divanadium nitride in P-31m, Ta_i diffusion / RPBE on r²SCAN geometries (remark: not checked against measurements) / ΔE (true interstitial − most stable form, on a host atom's site) 1.08 eV